CuAuCo in P3m1 ((11-20) in-plane biaxial strain of +3%, no out-of-plane cell relaxation) was studied in DFT-r2SCAN (remark: without LO-TO splitting), where its maximum zone-center phonon frequency (no LO-TO splitting) equals 204 1/cm.

TiSe2 in P63mc (+1.6% biaxial strain in the (0001) plane) was studied in rVV10 (remark: without LO-TO splitting), where its maximum zone-center phonon frequency (no LO-TO splitting) equals 280 1/cm.

TiAl3-type Pd3In in I4/mmm (+2% biaxial strain in the (110) plane) was studied in SOGGA (remark: without LO-TO splitting), where its maximum zone-center phonon frequency (no LO-TO splitting) equals 202 1/cm.

Within EAM (force field), PtNi in Pm-3m (remark: without LO-TO splitting) is found to have a maximum zone-center phonon frequency (no LO-TO splitting) of 219 1/cm.

Within vdW-DF-cx, HfTi3Zn4 in I4/mmm (remark: without LO-TO splitting) is found to have a maximum zone-center phonon frequency (no LO-TO splitting) of 291 1/cm.

Within rVV10, PtSnS2Se2 in P-6m2 (remark: without LO-TO splitting) is found to have a maximum zone-center phonon frequency (no LO-TO splitting) of 277 1/cm.

ZrNbAs in I4/mmm was studied in DFT-r2SCAN (remark: without LO-TO splitting), where its maximum zone-center phonon frequency (no LO-TO splitting) equals 280 1/cm.

zinc metasilicate (ZnSiO3) in P-1 was studied in DFT-r2SCAN (remark: without LO-TO splitting), where its maximum zone-center phonon frequency (no LO-TO splitting) equals 971 1/cm.

Within DFT-HSE06, Zn3PbHgS3Te2 in Cm (lattice parameters set to CdHgZn3S3Te2 values) (remark: without LO-TO splitting) is found to have a maximum zone-center phonon frequency (no LO-TO splitting) of 337 1/cm.

MgHgZn2O4 in P3m1 was studied in DFT-r2SCAN (remark: without LO-TO splitting), where its maximum zone-center phonon frequency (no LO-TO splitting) equals 597 1/cm.

Within DFT-PBEsol, KNN (KNaNb2O6) in Pm ((001) in-plane biaxial strain of -2.25%, no out-of-plane cell relaxation) (remark: without LO-TO splitting) is found to have a maximum zone-center phonon frequency (no LO-TO splitting) of 891 1/cm.

Within DFT-PBEsol, BiLa6PSe4 in C2/m (remark: without LO-TO splitting) is found to have a maximum zone-center phonon frequency (no LO-TO splitting) of 239 1/cm.

Cd8S6TeSe in Pm was studied in Stillinger-Weber (force field) (remark: without LO-TO splitting), where its maximum zone-center phonon frequency (no LO-TO splitting) equals 375 1/cm.

Within DFT-PBEsol, BaBS3 in P1 (remark: without LO-TO splitting) is found to have a maximum zone-center phonon frequency (no LO-TO splitting) of 941 1/cm.

Within DFT-HSE06, LuScGe2O7 in C2 (on the lattice of LaScGe2O7) (remark: without LO-TO splitting) is found to have a maximum zone-center phonon frequency (no LO-TO splitting) of 908 1/cm.

Within DFT-PBEsol, Sn2ScLiO6 in R3 (remark: without LO-TO splitting) is found to have a maximum zone-center phonon frequency (no LO-TO splitting) of 671 1/cm.